Ru1 Si2 Ti2 (Immm, orthorhombic), +1.6% isotropic strain within the (001) plane
functional: r2SCAN meta-GGA
unit-cell parameter a: 3.835 Å
unit-cell parameter b: 5.170 Å
c-axis length: 7.563 Å
ρ: 5.603 g/cm^3
nearest-neighbor distance averaged over all atoms: 2.478 Å
distance from ruthenium to the closest atom in its first coordination shell: 2.378 Å

ordered Sr0.75Ca1.25As (C2, monoclinic)
functional: SOGGA
mean atomic volume: 28.3 Å^3/atom